First-principles data

With r2SCAN, we obtain for Zr2Cu2Si2AsP (P4mm) an intensity reflection coefficient at 450 nm of 44 %, an intensity reflection coefficient at 550 nm of 48 %, an intensity reflection coefficient at 633 nm of 49 % and an intensity reflection coefficient at 650 nm of 49 %.
Calculations on NpAm2O6 (P-3m1) with r2SCAN+U yield an unscreened free-carrier plasma energy ħω_p of 1.99 eV, an unscreened plasma energy (minimum over polarisation directions) of 1.49 eV, a lowest plasmon frequency of 15.67 eV, an αs (opaque sample) of 77 %, a visible light transmittance of a 10 nm film of 80 % and a spectral extent of optical hyperbolicity of 0.00 eV.
With r2SCAN, we obtain for PdCu5 (C2/m) a resistivity–mean free path product along the worst axis of 9.78 ×10⁻¹⁶ Ω m².
With r2SCAN, we obtain for Gd4PtSi3 (Pm) a V/N of 23 Å³ per atom.
With r2SCAN, we obtain for BaCe2MnS5 (I4/mcm) a linear pressure coefficient of Eg of -59.2 meV/GPa, a calculated slope of Eg versus the natural logarithm of volume of 3.48 eV, a calculated dE_g^dir/d ln V of 3.48 eV, a normalized volume derivative of the magnetic moment, (V/M)(dM/dV) of 0.12 and a bulk modulus −V(∂P/∂V) of 58.8 GPa.
With r2SCAN, we obtain for Mg2In8Sn (C2/m) an interband contribution to ε2 at 0.5 eV of 185, an interband contribution to ε2 at 0.75 eV of 114, an interband contribution to ε2 at 1 eV of 72, an interband contribution to ε2 at 1.25 eV of 52, an interband contribution to ε2 at 1.5 eV of 36 and an interband contribution to ε2 at 2 eV of 18.
With HSE06, we obtain for Cs2TiNb6O18 (P-3m1) a calculated energy band gap of 4.1 eV.
With r2SCAN, we obtain for Sc2WMn3 (C2/m) a maximum spin moment within an atomic sphere of 3.17 Bohr magnetons.